First-principles data

crystal, space group, system, functional, mean electron mass [m_e]
P2O5, P63/mmc, -, r²SCAN+D3(BJ), 0.54
AlAsO4 (aluminum orthoarsenate), C222_1, "(001) biaxial strain, ε = -2%", DFT-HSE06, 0.52